First-principles data

- Hf-Sn compound Hf8Sn (No. 139): r²SCAN (remark: metallic, and in good metals electrons carry most of the heat) bulk over shear modulus 2.11, longitudinal sound speed 3.64 km/s, transverse sound speed 1.96 km/s, mean sound speed 2.19 km/s, Debye temperature 232 K, minimum lattice thermal conductivity 0.53 W/(m K)
- BiCu3Cr4O12 (Im-3): r2SCAN+U bulk over shear modulus 1.90, longitudinal sound speed 7.49 km/s, transverse sound speed 4.16 km/s, mean sound speed 4.64 km/s, Debye temperature 646 K, minimum lattice thermal conductivity 1.9 W/(m K)